{"formula": "La2ZrN2Se2", "sg": "I4/mmm, #139", "xc": "PBEsol", "bulk elastic modulus [GPa]": 109}
{"formula": "La2RhCuB2N2", "sg": "P-4m2, #115", "xc": "HSE12", "bulk elastic modulus [GPa]": 153}